Computed values

## CH$_3$CH$_2$I adsorbed on Ru(0001) precovered with hexafluoroacetylacetonate at 1.3 per nm², 1.59 nm² cell, hfac: hexafluoroacetylacetonate
RPBE//rev-vdW-DF2 results
remark: the same calculation in rev-vdW-DF2 missed its lab check on clean surfaces; the clean surface's cell may differ in width
change in adsorption energy relative to the clean surface (positive = weaker binding): -0.15 eV

## CH3OH adsorbed on Mo(110) precovered with 8.9 Cl per nm², 1.12 nm² cell
optB88-vdW//rev-vdW-DF2 results
remark: the same calculation in rev-vdW-DF2 missed its lab check on clean surfaces; it binds differently on the clean surface
change in adsorption energy relative to the clean surface (positive = weaker binding): 0.61 eV

## Ir(hfac)(CO)2 adsorbed on Ir(211) precovered with 7.7 NH per nm², 1.82 nm² cell, hfac: hexafluoroacetylacetonate
RPBE//rev-vdW-DF2 results
remark: the same calculation in rev-vdW-DF2 missed its lab check on clean surfaces; an adsorbed state may be short-lived; it may split as it lands; it binds differently on the clean surface
change in adsorption energy relative to the clean surface (positive = weaker binding): 2.24 eV